At the r²SCAN+rVV10 level, one Bi atom on free-standing monolayer 1H-MoSe2 with O in place of one Se of the upper face (where it lands from above) shows a Bi Bader charge of 0.19 e, a Hirshfeld spin moment of Bi of 2.46 μ_B, a total magnetisation of 3 μ_B and a shortest Bi-O distance of 2.92 Å.
According to DFT-HSE06, In on Ga's site next to a vacancy of O in β-Ga2O3 (C2/m) (charge +1, spin 1/2, on the Ga site with 4 O at a mean 1.84 Å and the O site with 3 Ga at a mean 1.91 Å, about Cs symmetry, nucleus: O with 4 Ga at 1.92 to 2.08 Å, 3.99 Å from the atom with the most spin) (remark: this charge is never the stable one; the sign means little, as η is near 1) has a ¹⁷O nuclear quadrupole coupling e²Qq/h of -2.45 MHz and an asymmetry parameter of the electric-field-gradient (EFG) tensor of 0.90.
According to LAK on r²SCAN geometries, an H atom (neighbours In at 1.91 Å (which has 5 O), In at 1.98 Å (5 O); nearest O at 2.52 and 2.63 Å) at an O vacancy holding one H (charge -1; as H on metal; the missing O was bonded to 3 In; nearest metals In at 1.8 Å, In at 2.1 Å, In at 2.4 Å, In at 3.4 Å and In at 3.6 Å) in amorphous oxide of In and Zn in the atomic ratio 5:1 (remark: such values missed their lab check, which had only other elements; a learned potential made the glass; it may ionize in a larger cell; metals trap two of the electrons, and in HSE06 such forms are almost never as stable as charge +1) has a ²H quadrupolar coupling constant (C_Q) of 0.057 MHz and an EFG tensor asymmetry of 0.06.
According to RPBE//r²SCAN+rVV10, the ligand transfer O* + PF5 → O-PF4* + F*, which hands F to a top Mg atom (originally bonded to 5 O) on clean MgO(100) slab (1.41 nm² surface cell) (remark: not checked against measurements; a higher saddle may lie on the way; a lower path may exist; includes a rearrangement of the surface; the saddle covers only part of the step; the saddle may be that of another motion) has an E$_{b}$,rev of 0.30 eV.
At the DFT-HSE06 level, the W–H complex ($\mathrm{W_{Hf}}$–$\mathrm{H_{i}}$) in ordered Hf$_{0.5}$Zr$_{0.5}$O$_{2}$ (Pc) (net spin moment: 1 μB for charge +2, 2 μB for charge +1, metastable defect configuration for charge +1) (remark: the pair isn't bound at some charges; the host also self-traps holes; such energies were too low in their lab check) shows a photon energy of vertical emission on hole capture at charge +1, if radiative of 2.37 eV and an E$_{abs}$ for hole photoemission to the valence band from q = +2 (vertical) of 4.24 eV.
According to PW6B95-D3(BJ)//ωB97X-D3(BJ), PtCl2(CO)2 + HF → PtHCl2F(CO)2 (gas phase, oxidative addition) (remark: the same calculation in ωB97M-V missed its lab check on transition metals' reaction enthalpies) has a Δ$_{r}$H(298 K) of 182.0 kJ mol⁻¹.
At the rev-vdW-DF2 level, parallel bilayer GaSe at the midpoint of the sliding path from AbbA BccB to AbbA CaaC (at 1 GPa vertical pressure, sites listed from the bottom up, capitals for anions) (remark: not checked against measurements; sensitive to the choice of valence shells) shows an E − E(AbbA BccB), or H − H(AbbA BccB) of 23.47 meV per unit cell and a vdW gap d$_{vdW}$ (atomic plane to atomic plane) of 3.152 Å.
According to RPBE//rev-vdW-DF2, the surface reaction Si$_{2}$H$_{6}$(a) → 2 SiH$_{3}$(a) on Si-terminated NiSi$_{2}$ (111) precovered with 15.6 Ni per square nanometre (surface cell area 1.15 nm²) (remark: the surface itself rearranges; it binds differently on the clean surface) has an E$_{TS}$(covered) − E$_{TS}$(clean), both relative to the gas phase of -2.35 eV.
According to RPBE, diffusion of the pair of substitutional Fe and a vacancy on Ti sites along the Σ13 (510)[001] symmetric tilt grain boundary in rock-salt TiN (remark: not checked against measurements) has a ΔE$_{seg}$ (reference: same defect in bulk TiN, negative = segregation favored) of -0.93 eV.
At the RPBE level, cluster of 5 Sb atoms on Ag(111) (adsorption only, no surface reaction) (remark: the same calculation in r2SCAN+rVV10 missed its lab check) shows a heaped or upright minus flat-lying energy difference of 0.67 eV.
At the PBE0-D3(BJ) on r²SCAN+rVV10 geometries level, one Ar atom in a-InGaZnO$_{4}$ (remark: not checked against measurements; a learned potential made the glass; in some cells the gas only turns or shifts at the saddle, or the barrier is only a lower bound for its path, or a lower path may be missing, or the top is approximate, as no saddle converged, or one of the path's saddles is unconfirmed, so the barrier may be too low) shows a gas permeation barrier, taken as the maximum insertion energy along the easiest path through the glass with respect to the free gas (median of 5 supercells) of 4.24 eV and a diffusion energy barrier ΔE$_{diff}$ (top of the easiest pathway through the glass, with the lowest-energy site as zero), median value for 5 cells of 2.85 eV.
At the DFT-r2SCAN level, vacancy-assisted diffusion of substitutional Al on Ca sites in cubic CaF$_{2}$ (path: the lowest for long-range travel, charge -1) (remark: a rival form or path lies close; not checked against measurements) shows a lowest principal component of the activation elastic dipole tensor, transition state minus the orientation average of the ground state (positive if the crystal expands) of -6.4 eV, an intermediate principal value of the saddle-point elastic dipole tensor relative to the orientation-averaged ground state (positive = expansive) of 3.2 eV and a ΔP$_{max}$, largest principal elastic dipole of the transition state after subtracting the orientation-averaged ground-state dipole (positive for dilatation of the crystal) of 13.0 eV.